| Formula | System | Method | Remark | Breaking Rh-C bond distance at the TS [Å] | Imaginary frequency of the transition state (magnitude, rigid slab) [cm^-1] | q<sub>ads</sub>(TS), net Bader charge [e] | ZPE correction to the forward barrier [eV] |
|---|---|---|---|---|---|---|---|
| reaction Rh(acac)(cod)* → Rh(acac)* + cod* on Rh(111) precovered with 2.5 CH3 per nm² | 1.57 nm² cell, acac: acetylacetonate, cod: 1,5-cyclooctadiene | rev-vdW-DF2 | the search may have missed a lower arrangement of the layer; DFT didn't follow the whole path | 2.47 | 78 | -0.15 | -0.10 |